{"formula": "Na2Bi4O7", "sg": "C2/c", "xc": "DFT-r2SCAN", "formation energy [eV per atom]": -1.40}